Crystal; Space group; Theory; Minimum distance from Ca to its nearest neighbors [Å]; Maximum distance from Ca to its first-shell neighbors [Å]
titanite-type CaGe2O5; C2/c; DFT (r2SCAN); 2.295; 2.510